{"compound": "IrAl", "space_group": "Pm-3m", "system": "free-standing 0.64 nm thick (110) film, 3 atomic layers, with 7.9 H atoms/nm² adsorbed in an ordered layer on the top face", "method": "PBEsol on rescaled r2SCAN geometries", "remark": "this method missed its lab check on elements' work functions", "average work function of the top and bottom surfaces [eV]": 5.18}